DFT results

CoPdGe2 [P21], (001) surface, 4.9 Å film; DFT (LDA); work function 4.82 eV
B2 TiRu [Pm-3m], (110) surface, 10.8 Å film; DFT-PBEsol; work function 4.59 eV
ZnAg₃, (111) thin film, approximately 9 Å thick, with Sn on the outermost Ag sites; DFT-PBEsol; work function 3.74 eV
HfTiGeSi3, (100) film, about 9 Å thick (on the ordered crystal's own axes); DFT (LDA); work function 4.31 eV
FeB-type titanium monosilicide, (100) slab, 9.8-Å-thick slab; DFT (r2SCAN); work function 2.92 eV
niobium disulfide (NbS₂), 2D sheet; DFT-PBEsol; work function 6.11 eV
Cu₂ThSi₂ [I4/mmm, #139], (100) slab, 4.1-Å-thick slab; DFT-PBEsol; work function 4.08 eV
WReSn₂S₈, 2D sheet; rev-vdW-DF2; work function 5.93 eV
NbHf₂N₃ [Immm, #71], (001) slab, 4.7-Å-thick slab; DFT-PBEsol; work function 3.80 eV
Sn₃H, 2D sheet, outermost H replaced by Cl; DFT (r2SCAN) (remark: doubtful); work function 6.49 eV
MoTaN₂, (101̄0) thin film, approximately 8 Å thick, with As on the outermost N sites; DFT-PBE; work function 4.79 eV
Al₂CoIr [Fm3̄m, #225], (110) slab, 4.1-Å-thick slab; RPBE; work function 4.61 eV
IrBa₂O₄ [I4/mmm, #139], (001) slab, 19.6-Å-thick slab; DFT (LDA); work function 2.37 eV
galena (lead sulfide), (110) slab, 6.4-Å-thick slab; PW91; work function 4.33 eV; vs measured: PbS (Fm-3m): work function 4.8 eV
AlB2-type vanadium diboride, (112̄0) slab, 4.5-Å-thick slab; DFT-PBE; work function 5.37 eV; vs measured: VB2 (P6/mmm): work function 3.95 eV (thermionic constant term, thermionic emission)
delafossite copper indium oxide [R3̄m, #166], (101̄0) slab, 5.8-Å-thick slab; DFT-PBE; work function 5.50 eV
Cu₃Pt [Pm3̄m, #221], (111) slab, 10.8-Å-thick slab; optB88-vdW; work function 5.31 eV
marcasite FeTe2 [Pnnm], (010) surface, 18.5 Å film; DFT-PBEsol (remark: doubtful); work function 4.77 eV
rock-salt TiN [Fm-3m], (110) surface, 4.5 Å film; DFT-PBE; work function 3.21 eV; vs measured: TiN (Fm-3m): work function 4.5 eV (approximate value)
BeZrSi [P6₃/mmc, #194], (112̄0) slab, 7.4-Å-thick slab; revTPSS; work function 4.50 eV
CSi₂ [C2/m, #12], (010) slab, 9.7-Å-thick slab; DFT-PBE; work function 4.54 eV
B2 ZrRu, (110) slab, 13.7-Å-thick slab; DFT-PBE; work function 4.15 eV
gamma-CuTi [P4/nmm, #129], (110) slab, 8.8-Å-thick slab; DFT-PBEsol; work function 3.99 eV
Pt₂LaGeSi, (010) thin film, ~11 Å thick ({100} of the parent tetragonal lattice); BLYP; work function 3.46 eV